First-principles data

Task: estimate the DFT-HSE06 result for CuTaZrHf (#139) (remark: doubtful: the cell and its end members may not have kept one structure).
Answer: HfZr2Cu–HfTa2Cu mixing energy (P4/mmm endmembers as reference) 18.79 meV atom⁻¹